Simulation summary

| Formula | Case | Functional | Remark | Nuclear quadrupole coupling constant C_Q of ⁷¹Ga [MHz] |
|---|---|---|---|---|
| melt-quenched amorphous InGaZnO$_{4}$ (quench rate 270 K/ps) | Ga atom (bonded to 4 O and 1 H; to 4 O without the defect; 1.80 Å from the defect) at an O vacancy holding one H (charge +1; as H on metal; the missing O was bonded to 1 In and 2 Zn; nearest metals Zn at 1.8 Å, In at 2.2 Å, Zn at 2.3 Å, In at 2.8 Å and Ga at 3.1 Å) | LAK on r²SCAN geometries | such values missed their lab check; a learned potential made the glass; includes a lasting rearrangement of the glass | -21.6 |